formula  space group  theory  shear modulus [GPa]  Young's modulus [GPa]  Poisson ratio  density [g/cm³]  hydrostatic bulk modulus [GPa]  universal anisotropy index
intermetallic CaMgIr  Pnma  r²SCAN  36.4  93.8  0.29  6.86  73.8  0.33